PET-OMAD-S (machine-learned potential) predicts that In4BiSb2Se (I-42m) (+2% biaxial strain in the (100) plane) (remark: without LO-TO splitting) has a highest phonon wavenumber at q = 0 (without LO–TO splitting) of 171 cm-1.
PBEsol+D3(BJ) predicts that cubic RbSbF6 (rubidium hexafluoroantimonate) (Fm-3m) (on the lattice of CsSbF6) has a theoretical band gap Eg of 5.52 eV.
LDA+SOC predicts that tetragonal WCuAl2 (P4/mmm) has a density of states within about 0.2 eV of the Fermi energy of 0.697 states/eV per atom.
HISS gives rhombohedral PbBrI (R-3m) (at 3 GPa) a theoretical band gap Eg of 2.76 eV.
optB88-vdW gives trigonal Hf4ZrS9Te (P3m1) a theoretical band gap Eg of 0.00 eV.
MS-B86bl predicts that trigonal In3Al3P5Bi (P3m1) has a mean atomic volume of 24.9 Å³ per atom.
PBEsol gives tetragonal MoRu5Si4 (P4/mmm) an elastic stiffness c44 of 91.21 GPa, a Hill-averaged Poisson ratio of 0.312, a longitudinal sound speed in the polycrystalline material of 6.920 km s⁻¹, a transverse wave speed cT in a polycrystalline solid of 3.617 km s⁻¹ and a Debye temperature ΘD from the average sound velocity of 516.4 K.
PET-OMAD-S (machine-learned potential) predicts that orthorhombic K2NaLiZn2S4 (C222) (remark: without LO-TO splitting) has a highest phonon wavenumber at q = 0 (without LO–TO splitting) of 444 cm-1.
HSE06 predicts that orthorhombic ZrRhPdAu (Pmmm) (-0.8% uniaxial strain along [010]) has a mean atomic volume of 16.1 Å³ per atom.
BLYP+U predicts that cubic AlVO4 (aluminum vanadate) (F-43m) has a Hill shear modulus of 23.70 GPa, an isotropic Young's modulus in the Voigt–Reuss–Hill (VRH) scheme of 65.50 GPa, an elastic stiffness c11 of 111.9 GPa, an elastic stiffness c12 of 82.52 GPa and an elastic stiffness c44 of 32.68 GPa.
OFR2 gives hexagonal Nb2PtAl3 (P63/mmc) a formation energy per atom of -0.71 eV/atom.
rVV10 gives monoclinic NbSn2PtS8 (P2/m) a density of states within about 0.4 eV of the Fermi energy of 0.313 states/eV per atom, a Hill shear modulus of 20.45 GPa, an isotropic Young's modulus in the Voigt–Reuss–Hill (VRH) scheme of 52.26 GPa and a Hill-averaged Poisson ratio of 0.278.
HSE06 predicts that In2Al3P2Sb3 (R3m) has a theoretical minimum direct energy gap of 0.473 eV and a direction-averaged hole mass mh (harmonic mean) of 0.205 m₀.
MACE-MPA-0 (machine-learned potential) gives monoclinic MgOsO4 (P2/c) a Hill shear modulus of 53.24 GPa, an isotropic Young's modulus in the Voigt–Reuss–Hill (VRH) scheme of 138.2 GPa, a Γ-point frequency of the computational cell's topmost phonon branch of 753.1 cm-1, a Hill-averaged Poisson ratio of 0.298, a longitudinal sound speed in the polycrystalline material of 5.172 km s⁻¹ and a transverse wave speed cT in a polycrystalline solid of 2.775 km s⁻¹.
HSE06 gives trigonal KCu3SSe (P3m1) an elastic stiffness c13 of 9.65 GPa, an elastic stiffness c33 of 16.56 GPa, an elastic stiffness c44 of 9.65 GPa, a Hill-averaged Poisson ratio of 0.262, a longitudinal sound speed in the polycrystalline material of 2.682 km s⁻¹ and a transverse wave speed cT in a polycrystalline solid of 1.524 km s⁻¹.
LAK predicts that WMoRu4Cu2 (Amm2) (remark: doubtful: it includes the strain energy of another functional's geometry) has a formation energy per atom of 0.12 eV/atom.
HSE06 predicts that rhombohedral ordered Mg0.6Zn0.4O (R-3m) (+1.6% biaxial strain in the (0001) plane) has a theoretical band gap Eg of 4.56 eV.
PET-OMAD-S (machine-learned potential) gives rhombohedral Ga4AlBN6 (R3) (at 4 GPa) (remark: without LO-TO splitting) a highest phonon wavenumber at q = 0 (without LO–TO splitting) of 801 cm-1.
PBEsol gives cubic Ta2WCo (Fm-3m) a mean atomic volume of 15.3 Å³ per atom.
optB86b-vdW gives tetragonal LiIn3Sb2Te2 (P-4m2) a formation energy per atom of -0.32 eV/atom.
rev-vdW-DF2 gives tetragonal TaRu2Si (P4/mmm) a theoretical band gap Eg of 0.00 eV.
PBEsol gives orthorhombic K2Ag2TiS4 (C222) an electron band mass of 0.76 m₀.
PBEsol predicts that tetragonal CaMg4Ge3 (P4/mmm) has a formation energy per atom of -0.37 eV/atom.
r2SCAN gives tetragonal MoPtAl2 (P4/mmm) (-2% biaxial strain in the (001) plane) (remark: without LO-TO splitting) a highest phonon wavenumber at q = 0 (without LO–TO splitting) of 360 cm-1.